| Crystal | Symmetry | System | Functional | Remark | Result |
|---|---|---|---|---|---|
| Mg3CdO4 | R-3m | - | MACE-MPA-0 (machine-learned potential) | - | elastic constant C44 72.30 GPa; Poisson's ratio (Hill average) 0.258; longitudinal speed of sound in a polycrystal 7.210 km/s; transverse speed of sound in a polycrystal 4.119 km/s; elastic Debye temperature 620.2 K |
| NiCuTe | F-43m | -3% biaxial strain in the (001) plane | r²SCAN | - | lowest optical phonon at the zone centre (negative if imaginary) 102.0 cm⁻¹ |
| IrPt4Al5 | P4/m | - | TPSS | doubtful | density of states within about 0.2 eV of the Fermi level 0.315 states/eV per atom |
| VCu3 | Pm-3m | constrained to the VIr3 lattice | LDA | - | density of states within about 0.2 eV of the Fermi level 0.732 states/eV per atom; mean Fermi velocity 3.296 10⁵ m/s; spin polarisation near the Fermi level -7.31 %; largest spin moment on one atom 2.010 μB |